Computed values

Formula; Space group; System; Functional; Remark; Result
PtMn₂Ba₃O₉ (101̄4) surface; R3̄m, no. 166; top layer a half layer of Mn₂O₂, then 2 O; r²SCAN+U; -; moment within spheres of topmost atoms (Mn) 2.37 μB
Nb₂NiO₆ (110) surface; Pbcn, no. 60; top layer O, then O and NiNb; r²SCAN+U; -; moment within spheres of topmost atoms (Ni) 1.65 μB
Al₈Fe₄Nd (110) surface; I4/mmm, no. 139; top layer a half layer of NdFe₂, then 2 Al; r2SCAN; 4f moments left out; moment within spheres of topmost atoms (Fe) 2.77 μB
InPt₄Eu (100) surface; F4̄3m, no. 216; top layer a half layer of In, then 2 Pt; r2SCAN; -; moment within spheres of topmost atoms (Eu) 6.66 μB
CoNb2O6; Pbcn; (100) surface, ending in half a plane of Co over O; r²SCAN+U; -; moment within spheres of topmost atoms (Co) 2.39 μB
CoFe₅ (112̄0) surface; P3̄m1, no. 164; top layer CoFe5, then CoFe5; r2SCAN; -; "moment within spheres of topmost atoms (Fe) 2.97 μB; moment within spheres of topmost atoms (Co) 1.95 μB"
La3Cr2N6; I4/mmm; (001) surface, ending in N over La; r2SCAN; -; moment within spheres of topmost atoms (Cr) 1.04 μB
IrBa₂O₄ (001) surface; I4/mmm, no. 139; top layer O, then Ba; r2SCAN; -; moment within spheres of topmost atoms (Ir) 0.35 μB
LaMnSiN; P4/nmm; (101) surface, ending in La over Mn; r2SCAN; -; moment within spheres of topmost atoms (Mn) 3.59 μB
Ce5Tl3; I4/mcm; (211) surface, ending in Ce over Ce; r2SCAN; -; moment within spheres of topmost atoms (Ce) 1.33 μB
Fe₂YBaO₅ (112) surface; P4/mmm, no. 123; top layer Fe, then 2 O; r²SCAN+U; -; moment within spheres of topmost atoms (Fe) 3.12 μB
L21 AlMnPd₂ (110) surface; -; top layer AlMnPd2, then AlMnPd2; r2SCAN; -; moment within spheres of topmost atoms (Mn) 4.30 μB
NH4CoPO4·H2O; Pmn21; (110) surface, ending in H over half a plane of H, O and O; r²SCAN+U+rVV10; -; moment within spheres of topmost atoms (Co) 2.55 μB
IrPtNiO₆ (101̄2) surface; P3̄1c, no. 163; top layer a half layer of O, then 2 O, a half layer of O and PtIr; r2SCAN; -; "moment within spheres of topmost atoms (Ir) 0.46 μB; moment within spheres of topmost atoms (Ni) 1.46 μB"
IrIn₆O₁₂ (0001) surface; R3̄, no. 148; top layer 3 O, then 3 O and 3 In; r2SCAN; -; moment within spheres of topmost atoms (Ir) 1.02 μB
CrMo₄Si₃ (100) surface; I4/mcm, no. 140; top layer Mo, then Si; r2SCAN; -; moment within spheres of topmost atoms (Cr) 2.06 μB